First-principles data

the gas-phase dissociative electron attachment e⁻ + SiHF2I → SiF2I + H⁻ was studied in PBE0-D3(BJ)//ωB97X-D3(BJ) (remark: not checked against measurements), where its thermochemical threshold E_th(0 K) equals 3.16 eV.
As solute atom at an C lattice site, coherent TB on (111), in C [Fd-3m] (charge state +1) was studied in r²SCAN (remark: not checked against measurements), where its E_seg at the site nearest the fault plane, negative for binding equals -0.285 eV.
An ordered alloy with In substituting for 1 of 2 Ga atoms in GaN [P6_3mc] (wurtzite phase, neutral GaInN2 cell with P3m1 symmetry, In ordered in complete (0001) layers, under uniaxial tensile stress along [0001]) was studied in GGA-PBEsol, where its true stress at 15% tensile strain equals 29.2 GPa and its true stress at 17.5% tensile strain equals 28.2 GPa.
Within DFT-LDA, Si-alloyed polar Pca2₁ HfO2 with Si on 6.25% of cation sites (Hf30Si2O64 SQS supercell, one configuration, matched to the polar phase's (001) plane at -3% biaxial strain, own lowest-energy orientation) (remark: not checked against measurements) is found to have a smallest of the three pseudocubic lattice parameters of 4.800 Å, a b_pc (a_pc ≤ b_pc ≤ c_pc) of 5.051 Å and a pseudocubic long-axis length of 5.227 Å.
Within PBEsol + harmonic transition-state theory on rescaled r2SCAN geometries and vibrations, chlorine interstitial migration in Ir [Fm-3m] (exposed to HCl and H2 at 1 bar each, extrapolated from infinite dilution, ignoring compound formation) (remark: not checked against measurements; the small cell strains the interstitial, raising its energy; the small cell strains the saddle, raising its energy) is found to have a common logarithm of the permeability coefficient in atoms per metre per second at 100 °C of -134.2, a common logarithm of the permeability coefficient in atoms per metre per second at 400 °C of -66.8 and a common logarithm of the permeability coefficient in atoms per metre per second at 800 °C of -35.5.
The reaction O-H* + Ru(C6H6)(chd) → O-Ru(C6H6)(chd·H)* (Ru(C6H6)(chd) = (benzene)(1,3-cyclohexadiene)ruthenium) at a full inhibitor layer of (dimethylamino)trimethylsilane (bound by SiMe3(NMe2) + H* → SiC3H9* + C2H7N; 2.8 per nm²), less one molecule per cell, on amorphous SiO2 with 4.1 OH/nm² (at a gas pressure of 10 Pa, in a 1.45 nm² simulation cell) was studied in transition-state theory on ωB97M-V//r2SCAN+rVV10 (remark: not checked against measurements; an unconfirmed saddle; one patch of a glass that a learned potential made; the slab has a lower form; with estimated vibrations), where its k_B T² d ln k/dT for the reaction from the adsorbed state at 250 °C equals 1.27 eV, its log10(k/s⁻¹) from the adsorbed state at 250 °C equals 0.3, its log10 k_r (reverse reaction, k_r in s⁻¹) at 250 °C equals 7.5 and its log10 of the one-way (forward) rate per site in s⁻¹ at 250 °C, with no reverse reaction equals -6.7.
a slab model of the tetragonal Hf0.5Zr0.5O2 (101) surface (P42/nmc, free-standing, 6 cation layers) (indexed on a 3.6 × 3.6 × 5.2 Å cell, Hf and Zr in alternate planes, bare, doped with 1 Sr for Hf and 1 O vacancy per 45 Å² cell, dopants in the second cation layer) was studied in r2SCAN+rVV10 (remark: not checked against measurements; the doped film is only metastable; the k-mesh can miss a band edge), where its ionization energy (IE) on the side nearer the dopant atoms equals 6.19 eV, its E_vac − E_VBM at the far surface equals 7.15 eV, its electron affinity χ on the dopant side equals 1.97 eV, its surface electron affinity on the side of the slab furthest from the dopant atoms equals 2.93 eV and its calculated E_g (counting any surface states) equals 4.22 eV.
an adlayer of CuCp on Al-terminated θ-CuAl2(001) (lateral cell area: 1.83 nm²) was studied in RPBE//rev-vdW-DF2 (remark: not checked against measurements), where its E_f per adsorbate at 0.5 nm⁻² (average, referenced to Cu(s), CH4(g) and H2(g)) equals 6.24 eV, its E_f per adsorbate at 1.6 nm⁻² (average, referenced to Cu(s), CH4(g) and H2(g)) equals 6.58 eV, its E_f per adsorbate at 2.7 nm⁻² (average, referenced to Cu(s), CH4(g) and H2(g)) equals 6.33 eV and its E_f per adsorbate at 3.3 nm⁻² (average, referenced to Cu(s), CH4(g) and H2(g)) equals 6.75 eV.
Within ωB97M-V//ωB97X-D3(BJ), the gas-phase protolysis IrCl(CO)3 + N2H4 → Ir(NH2NH)(CO)3 + HCl (remark: this method missed its lab check on transition metals' reaction enthalpies) is found to have a 298 K reaction enthalpy of 84.3 kJ mol⁻¹, a Δ_rG(100 °C, 1 bar) of 89.6 kJ mol⁻¹, a Δ_rG(200 °C, 1 bar) of 90.7 kJ mol⁻¹, a Δ_rG(300 °C, 1 bar) of 91.6 kJ mol⁻¹ and a Δ_rG(400 °C, 1 bar) of 92.3 kJ mol⁻¹.
the gas-phase dissociative ionization e⁻ + WCl5(OEt) → WCl4(OEt) + Cl⁺ + 2 e⁻ was studied in ωB97M-V//ωB97X-D3(BJ) (remark: not checked against measurements), where its thermochemical threshold E_th(0 K) equals 15.05 eV.
Within ωB97M-V//ωB97X-D3(BJ), the gas-phase dissociation PH(OMe)⁺ → P(OMe)⁺ + H (remark: not checked against measurements) is found to have a reaction energy for dissociation at 0 K of 3.18 eV.
Within harmonic transition-state theory on rev-vdW-DF2, the dissociation step *AlH2(CH2CHCH2) → *AlH2 + *CH2CHCH2 on the (110) facet of CoAl terminated by both Al and Co (remark: this method missed its lab check on barriers) is found to have a log10(k_f/s⁻¹) at 200 °C of 5.4, a log10(k_f/s⁻¹) at 300 °C of 6.3, a log10(k_f/s⁻¹) at 400 °C of 6.9, a log10 of the reverse rate coefficient in s⁻¹ per surface site at 300 °C, for unit coverages of the reacting species of 5.5 and a log10 of the reactive sticking probability at 300 °C of 0.0.